DFT results

Crystal  System  Functional  Remark  Result
OH-terminated amorphous SiO2 (4.1 OH nm⁻²)  reaction O-H* + EtI → O-C2H5* + HI (EtI = iodoethane), in-plane cell area 1.45 nm², pressure of the gas 10 Pa  transition-state theory on HSE06-D3(BJ)//r2SCAN+rVV10  r2SCAN+rVV10 missed its lab check on sticking probabilities; one patch of a glass that a learned potential made; the slab has a lower form  Arrhenius activation energy of the reaction from the adsorbed state at 250 °C 2.16 eV; common logarithm of the forward reaction rate coefficient (per second, from the adsorbed state) at 250 °C -7.9; log10 k_r (reverse reaction, k_r in s⁻¹) at 250 °C -2.5; log10 of the reactive sticking probability at 250 °C -16.7
amorphous Si3N4 with 4.3 NH2 and 4.3 NH per nm²  reaction N-H* + Ru(EtCp)2 → N-Ru(EtCp)* + EtCpH (Ru(EtCp)2 = bis(ethylcyclopentadienyl)ruthenium) at a full inhibitor layer of acetylacetone (enol) (bound by Hacac + NH2* → C5H7O2* + NH3; 3.4 per nm²), 1.16 nm² cell, gas at 10 Pa  transition-state theory on r2SCAN+rVV10  not checked against measurements; from a constrained structure, not a true saddle; its edge-sharing tetrahedra may be unusually reactive; one patch of a glass that a learned potential made; the slab has a lower form; with estimated vibrations  Arrhenius activation energy of the reaction from the adsorbed state at 250 °C 6.34 eV; log10 of the forward prefactor in s⁻¹ at 250 °C, with the adsorbed state as the initial state 12.9; common logarithm of the forward reaction rate coefficient (per second, from the adsorbed state) at 250 °C -48.1; log10 of the reactive sticking probability at 250 °C -60.1